Calculated properties

## HfNbNiGe2 [C2/m], Pt substituting for Ni, 1 in 6
r2SCAN results
electronic DOS in a window of about ±0.4 eV centered on the Fermi energy: 0.469 states/eV per atom

## Y2AgZn4Al3 [C222]
BEEF-vdW results
remark: doubtful
electronic DOS in a window of about ±0.4 eV centered on the Fermi energy: 0.396 states/eV per atom